Simulation summary

When Fe (Im-3m) is measured, the bulk modulus is 160 GPa (approximate value). PBEsol predicts that Fe (Fm-3m) (remark: doubtful) has a bulk modulus B0 of 317 GPa.
PET-OMat-S+D3(BJ) (machine-learned potential) gives Bi2Sb2Se3Te3 (Cm) a bulk modulus B0 of 32 GPa.
PET-OMat-S (machine-learned potential) gives HfSn5N8 (I-4) a bulk modulus B0 of 100 GPa.
SevenNet-0 (machine-learned potential) gives Al4PN2Sb (P3m1) a bulk modulus B0 of 76 GPa.
PBEsol gives NaCl-type ZrP a bulk modulus B0 of 148 GPa.
PBEsol predicts that Mg4VN4 (P-43m) has a bulk modulus B0 of 133 GPa.
EAM (force field) predicts that FeCo3Ni (Cm) has a bulk modulus B0 of 166 GPa.
MACE-MPA-0 (machine-learned potential) gives AgCu5Sn2 (Pm) a bulk modulus B0 of 96 GPa.